Simulation summary

Within r²SCAN on HSE06 geometries, Ga on Ge's site next to a vacancy of Ge in diamond-cubic Ge [Fd-3m] (at the measured lattice, charge 0, spin 1/2, about Cs symmetry, nucleus: Ge with 4 Ge at 2.45 to 2.48 Å, 2.48 Å from the atom with the most spin, mean of 2 alike) (remark: sensitive to the k-mesh; rough, as it's sensitive to the k-mesh; the isotropic part lacks core polarization) is found to have an isotropic ⁷³Ge hyperfine constant of -9.46 MHz and a ⁷³Ge axial hyperfine parameter b (defined by A∥ = a + 2b) of -2.40 MHz.
Within DD-PBE0 on HSE06 geometries, Al at the Ge position adjacent to Y at the Ge position in α-quartz GeO2 [P3_121] (charge -1, spin 1/2, about C1 symmetry, nucleus: Ge with 4 O at 1.72 to 1.75 Å, 3.09 Å from the atom with the most spin) (remark: the isotropic part lacks core polarization) is found to have an isotropic ⁷³Ge hyperfine constant of 0.53 MHz and a ⁷³Ge axial hyperfine parameter b (defined by A∥ = a + 2b) of -0.07 MHz.